We ran rev-vdW-DF2//r2SCAN+rVV10 on the reaction O-H* + (O)2InMe* → (O)3In* + CH4 (later ligand exchange; following O-H* + InMe3 → O-InMe2* + CH4 and then O-H* + O-InMe2* → (O)2InMe* + CH4; the grafted In is bonded to two O and one OH of the surface) on hydroxylated α-Al2O3(0001) with 15.3 bridging OH per nm² (cell area 1.37 nm²) (remark: r2SCAN+rVV10 missed its lab check on barriers) and found that its E_act, referenced to the start of the path is 2.03 eV and its back-reaction barrier from the surface-bound products is 0.81 eV. We ran r2SCAN+rVV10 on the reaction O-AlMe(OiPr)* + NH3 → O-AlMe(NH2)* + iPrOH (co-reactant's ligand exchange; following O-H* + AlMe2(OiPr) → O-AlMe(OiPr)* + CH4; the grafted Al is bonded to one O and one OH of the surface) on α-cristobalite SiO2(101) with 4.9 single silanols per nm² (1.63 nm² cell) (remark: this method missed its lab check on barriers) and found that its barrier height ΔE‡ referenced to the adsorbed reactant state is 0.61 eV, its E(TS) − E(separated reactants) is -0.22 eV and its back-reaction barrier from the surface-bound products is 0.03 eV. When the reaction I* + H* → HI(g) (recombinative desorption) at two top atoms that face each other across a trough (Ge-I and Ge-H) on H-terminated Ge(110) except at the reaction site (1.36 nm² supercell) is calculated with rev-vdW-DF2//r2SCAN+rVV10 (remark: r2SCAN+rVV10 missed its lab check on barriers; no saddle was found), the E_a is 2.41 eV. When the ligand transfer F* + Ga(NMe2)3 → NMe2* + GaF(NMe2)2, which hands NMe2 to a top Si atom (originally bonded to 3 N and 1 F) on (0001)-oriented β-Si3N4 with a mixed surface termination of F (6.0 per nm²) and NH (6.0 per nm²) (1.50 nm² supercell) is calculated with RPBE//r2SCAN+rVV10 (remark: r2SCAN+rVV10 missed its lab check on barriers), the intrinsic barrier from the adsorbed state is 2.02 eV, the energy of the TS referenced to the separated reactants is 2.52 eV, the energy barrier of the back reaction from the adsorbed products is 1.47 eV and the max_(i<j) (E_j − E_i) along the reaction path, including desorption is 2.52 eV. We ran rev-vdW-DF2//r2SCAN+rVV10 on the etch step (*Ge)(*Si)(*SiH)GeH + H2O(g) → (*Ge)(*SiH)GeH(OH) + *SiH (H2O breaking the Ge-Si back bond) on H-covered Si0.5Ge0.5(100) surface (2×1, 1 H on each dimer atom) (Ge site, starting neighbours H 1.54 Å, Si 2.40 Å, Si 2.46 Å, Ge 2.44 Å, the 2.40 Å bond breaks, 1.22 nm² surface cell) (remark: r2SCAN+rVV10 missed its lab check on barriers; one random arrangement of the alloy) and found that its ΔE‡ relative to the adsorbed reactants is 1.75 eV, its ΔE‡ measured from the separated reactants is 1.53 eV, its E_a,rev is 0.94 eV and its overall reaction barrier, taken as the greatest climb from any state to one after it is 1.75 eV. When the reaction CH4(g) + H* → CH3* + H2(g) (exchange with a surface group; the two bonds swap partners) at a surface Si atom on H-covered 4H-SiC(11-20) (1.07 nm² cell) is calculated with rev-vdW-DF2//r2SCAN+rVV10 (remark: not checked against measurements), the barrier height ΔE‡ referenced to the adsorbed reactant state is 3.42 eV, the E(TS) − E(separated reactants) is 3.29 eV, the back-reaction barrier from the surface-bound products is 3.07 eV and the effective activation barrier E_eff (maximum height of any state above any preceding state, desorption included) is 3.42 eV. When the etch step (*Si)Si(OH)3 + HF(g) → *SiH + SiF(OH)3(g) (HF breaking the last Si-Si back bond; once the site has reacted with 2 H2O) on hydrogen-terminated silicon (110) with one Si-H bond per top-layer atom (cell area 1.25 nm²) is calculated with HSE06-D3(BJ)//r2SCAN+rVV10 with a ωB97M-V cluster correction (remark: r2SCAN+rVV10 missed its lab check on barriers), the ΔE‡ relative to the adsorbed reactants is 1.76 eV and the ΔE‡ measured from the separated reactants is 1.30 eV. When the reaction SiMe3(NMe2) → SiMe3* + NMe2* (dissociative adsorption) on bare Ir(111) surface (1.02 nm² supercell) is calculated with RPBE//r2SCAN+rVV10 (remark: r2SCAN+rVV10 missed its lab check on barriers; a structure isn't fully relaxed), the forward reaction barrier from the adsorbed state is 1.32 eV, the apparent barrier referenced to separated reactants is 2.00 eV, the backward barrier from an intermediate is 1.60 eV and the effective energy barrier (largest climb from any state to any later state on the path) is 2.00 eV. When the reaction Ga(CH3)3(g) → Ga(CH3)2* + CH3* (dissociative adsorption; Ga(CH3)2 goes to the N atom and CH3 to the Ga atom) at two bonded surface atoms (bare Ga and bare N) on clean GaN(10-10) surface with one substitutional magnesium atom at the nearest like top-layer site not directly bonded to the reacting site (1.32 nm² supercell) is calculated with HSE06-D3(BJ)//r2SCAN+rVV10 (remark: r2SCAN+rVV10 missed its lab check on barriers; a lower path may exist), the forward reaction barrier from the adsorbed state is 0.05 eV, the apparent barrier referenced to separated reactants is -1.94 eV and the E_a,rev is 0.62 eV. When the reaction O-H* + Si2Cl6 → O-Si(SiCl3)Cl2* + HCl (first ligand exchange; SiCl3 = trichlorosilyl) on GaAs(110) with adsorbed OH (one per top Ga) and H (one per top As) (1.35 nm² supercell) is calculated with RPBE//r2SCAN+rVV10 (remark: r2SCAN+rVV10 missed its lab check on barriers; a lower path may exist), the activation barrier, largest rise from a minimum to a saddle is 0.07 eV, the apparent barrier referenced to separated reactants is 0.83 eV, the reverse barrier height with respect to the products in their adsorbed state is 0.78 eV and the ΔE‡_overall, largest rise from any state to a subsequent one, desorption step included is 0.83 eV. We ran RPBE//r2SCAN+rVV10 on the reaction B(C2H5)3(g) + H* → B(C2H5)2* + C2H6(g) (exchange with a surface group; the molecule's C atom bonds to the surface group's H atom, and the rest of the molecule stays on the surface) at a surface N adatom on H-covered AlN(0001)-2×2 with N adatoms (cell area 1.00 nm²) (remark: not checked against measurements; a higher saddle may lie on the way) and found that its activation energy from an intermediate is 1.05 eV, its E(TS) − E(separated reactants) is 0.95 eV and its back-reaction barrier, largest climb from a minimum to a saddle point is 1.34 eV. We ran RPBE//r2SCAN+rVV10 on the ligand transfer F* + CCl4 → Cl* + CFCl3, which hands Cl to a top Hf atom (originally bonded to 6 F) on HfF4(100) (1.52 nm² cell) (remark: r2SCAN+rVV10 missed its lab check on barriers) and found that its intrinsic barrier from the adsorbed state is 0.89 eV, its energy of the TS referenced to the separated reactants is 1.28 eV and its backward barrier from an intermediate is 0.07 eV. When the reaction Ge2H6(g) → GeH3* + GeH3* (dissociative adsorption; GeH3 goes to the Ge atom and GeH3 to the Sn atom) at neighbouring atoms of two dimers in one row (bare Ge and bare Sn) on H/Ge(001)-(2×1), H-covered everywhere but the reaction site (2.56 nm² supercell) is calculated with HSE06-D3(BJ)//r2SCAN+rVV10 (remark: r2SCAN+rVV10 missed its lab check on barriers; a lower path may exist), the forward reaction barrier from the adsorbed state is 0.85 eV, the apparent barrier referenced to separated reactants is 0.12 eV, the E_a,rev is 2.40 eV and the effective energy barrier (largest climb from any state to any later state on the path) is 0.85 eV. When the etch step (*AsF)(*F)2InF → the surface without it + InF3(g) (InF3 leaving; once the site has reacted with 3 F2) on bare (110) facet of InAs (1.57 nm² supercell) is calculated with HSE06-D3(BJ)//r2SCAN+rVV10 (remark: not checked against measurements; it's only for a move to another site; the saddle covers only part of the step; the saddle may be that of another motion), the E_a is 0.39 eV, the energy barrier of the back reaction from the adsorbed products is 0.39 eV and the max_(i<j) (E_j − E_i) along the reaction path, including desorption is 2.09 eV. We ran rev-vdW-DF2//r2SCAN+rVV10 on the reaction AsH2C(CH3)3(g) + CH3* → AsHC(CH3)3* + CH4(g) (exchange with a surface group; the molecule's H atom bonds to the surface group's C atom, and the rest of the molecule stays on the surface) at a surface In atom on otherwise bare InP(110) (with an H-terminated P neighbour, 1.47 nm² supercell) (remark: not checked against measurements) and found that its forward reaction barrier from the adsorbed state is 1.01 eV, its apparent barrier referenced to separated reactants is 0.11 eV and its reverse barrier height with respect to the products in their adsorbed state is 1.39 eV. When the reaction O-H* + SiH(NMe2)3 → O-SiH(NMe2)2* + HNMe2 (first ligand exchange) on hydroxylated monoclinic HfO2(001), with 7.6 bridging OH per nm² (cell area 1.06 nm²) is calculated with rev-vdW-DF2//r2SCAN+rVV10 (remark: r2SCAN+rVV10 missed its lab check on barriers), the barrier height ΔE‡ referenced to the adsorbed reactant state is 0.23 eV, the E(TS) − E(separated reactants) is -0.75 eV and the back-reaction barrier from the surface-bound products is 0.15 eV. When the ligand transfer O* + CF4 → O-CF3* + F*, which hands F to a top Ti atom (originally bonded to 5 O) on anatase TiO2(101) without adsorbates (1.55 nm² supercell) is calculated with rev-vdW-DF2//r2SCAN+rVV10 (remark: not checked against measurements), the intrinsic barrier from the adsorbed state is 2.25 eV, the energy of the TS referenced to the separated reactants is 2.06 eV, the reverse reaction barrier is 3.19 eV and the overall activation barrier (maximum energy increase from any state to a subsequent one) is 2.25 eV. We ran RPBE//r2SCAN+rVV10 on the reaction N-TiCl3* + N2H4 → N-TiCl2(NHNH2)* + HCl (co-reactant's ligand exchange; following N-H* + TiCl4 → N-TiCl3* + HCl; the grafted Ti is bonded to one N and two NH of the surface) on TiN(111), with a full layer of NH in the places of the next N (0.93 nm² cell) (remark: r2SCAN+rVV10 missed its lab check on barriers) and found that its forward reaction barrier from the adsorbed state is 1.43 eV, its apparent barrier referenced to separated reactants is 1.07 eV, its barrier of the reverse reaction, largest rise from a local minimum to a saddle point is 0.10 eV and its ΔE‡_overall, largest rise from any state to a subsequent one, desorption step included is 1.43 eV. We ran RPBE//r2SCAN+rVV10 on the reaction O-H* + AlEt3 → O-AlEt2* + C2H6 (first ligand exchange) on a-InGaZnO4 (6.9 OH/nm²) (cell area 1.16 nm²) (remark: r2SCAN+rVV10 missed its lab check on barriers; one patch of a glass that a learned potential made) and found that its barrier height ΔE‡ referenced to the adsorbed reactant state is 0.29 eV, its E(TS) − E(separated reactants) is -0.04 eV and its back-reaction barrier from the surface-bound products is 2.02 eV. When the reaction Si-CH3 + CH3OH → Si-OCH3 + CH4 of one molecule with one Si-CH3 bond in Si27C18O45H54 model of porous organosilicate glass (SiCOH) with two methyls for every three silicon atoms (for the bond with the lowest-energy transition state found) is calculated with PBE0-D3(BJ) on r2SCAN+rVV10 geometries (remark: barely checked against measurements; the glass is a bond-switching model; probably about 0.2 eV too low, to judge by coupled cluster on molecules), the barrier height from the molecule's lowest-energy configuration adjacent to the bond is 2.16 eV. We ran RPBE//r2SCAN+rVV10 on the ligand transfer F* + GaCl3 → Cl* + GaFCl2, which hands Cl to a top Zr atom (originally bonded to 6 F) on β-ZrF4(-111) slab (1.80 nm² supercell) (remark: r2SCAN+rVV10 missed its lab check on barriers; a higher saddle may lie on the way; a lower path may exist; the barrier may be largely the molecule's release from another site) and found that its intrinsic barrier from the adsorbed state is 0.46 eV, its energy of the TS referenced to the separated reactants is 0.87 eV, its energy barrier of the back reaction from the adsorbed products is 0.23 eV and its max_(i<j) (E_j − E_i) along the reaction path, including desorption is 0.87 eV. We ran r2SCAN+rVV10 on the reaction GaCl2* → GaCl* + Cl* (decomposition of an adsorbed fragment; the group's Cl moves to a surface In atom that is three or more bonds from its site, and its Ga atom bonds to a surface N atom that is two bonds from its site) at two bonded surface atoms (In-H and N-GaCl2) on otherwise bare InN(10-10) (1.61 nm² supercell) (remark: this method missed its lab check on barriers; the surface rearranged as it relaxed) and found that its ΔE‡ (from the start of the path) is 0.25 eV and its E_a,rev is 0.24 eV. We ran HSE06-D3(BJ)//r2SCAN+rVV10 on the ligand transfer F* + AlCl(CH3)2 → Cl* + AlF(CH3)2, which hands Cl to a top Mg atom (originally bonded to 5 F) on (110) facet of MgF2 (1.58 nm² supercell) (remark: r2SCAN+rVV10 missed its lab check on barriers; no saddle was found; the ligand ends on another atom) and found that its intrinsic barrier from the adsorbed state is 2.07 eV. When the ligand transfer F* + BBr3 → Br* + BFBr2, which hands Br to a top Sc atom (originally bonded to 5 F) on 5-coordinated surface site of ScF3 (100) (1.62 nm² supercell) is calculated with rev-vdW-DF2//r2SCAN+rVV10 (remark: r2SCAN+rVV10 missed its lab check on barriers; a higher saddle may lie on the way; a lower path may exist; the saddle covers only a later part of the step), the intrinsic barrier from the adsorbed state is 0.27 eV and the energy of the TS referenced to the separated reactants is -0.88 eV.